Computed values

V3Cu2 (I4/mmm), (001) surface, 13.7 Å film | BLYP | density of states within about 0.2 eV of the Fermi level 0.949 states/eV per atom
ScTiNi2 (P4/mmm), (110) surface, 4.3 Å film | PBEsol | density of states within about 0.2 eV of the Fermi level 1.042 states/eV per atom
VP4 (C2/m), (001) surface, 19.5 Å film | r2SCAN | density of states within about 0.2 eV of the Fermi level 0.344 states/eV per atom
Ta$_4$NbC$_5$ (I4/m), (001) face, film 4.4 angstroms in thickness | PBEsol (remark: doubtful) | density of states within about 0.2 eV of the Fermi level 0.319 states/eV per atom
TiTaSb (I4/mmm) | r2SCAN+SOC | density of states within about 0.2 eV of the Fermi level 0.554 states/eV per atom
Ti3ZnN (P63/mmc), (10-10) surface, 19.6 Å film | OFR2 | density of states within about 0.2 eV of the Fermi level 0.609 states/eV per atom
SrNi$_2$In$_2$ (C2/m), (001) face, film 9.6 angstroms in thickness | r2SCAN-L (remark: doubtful) | density of states within about 0.2 eV of the Fermi level 0.773 states/eV per atom
BaAu$_2$ZnIn (I$\bar{4}$m2), (100) face, film 9.0 angstroms in thickness | vdW-DF3-opt2 | density of states within about 0.2 eV of the Fermi level 0.506 states/eV per atom
Sc$_3$Ga$_2$N$_5$, (001)-oriented film, approx. thickness: 8 Å, orientation: {110} (parent cubic basis), substitution: As for outermost N | MVS | density of states within about 0.2 eV of the Fermi level 0.211 states/eV per atom
MnPt$_2$Zn$_8$ (Immm), (010) face, film 10.5 angstroms in thickness | HSE06 (remark: not the ground state) | density of states within about 0.2 eV of the Fermi level 0.264 states/eV per atom | largest spin moment on one atom 4.367 μB
PdAu4Ag3 (I4/mmm) | vdW-DF-cx | density of states within about 0.2 eV of the Fermi level 0.306 states/eV per atom
TaNi (P4/nmm) | HSE06 | density of states within about 0.2 eV of the Fermi level 0.412 states/eV per atom | mean Fermi velocity 5.719 10⁵ m/s